Calculations on PtPd2Ga (Fmmm) with PET-MAD-S 1.6 (machine-learned potential) yield a Hill shear modulus of 50.05 GPa, a Young's modulus (Voigt–Reuss–Hill average) of 136.5 GPa, a highest Gamma-point phonon wavenumber of the calculated cell of 232.7 cm⁻¹, a Voigt-Reuss-Hill Poisson ratio ν_VRH of 0.364, a longitudinal sound speed in the polycrystalline material of 4.191 km s⁻¹ and an aggregate shear-wave velocity VS of 1.937 km s⁻¹.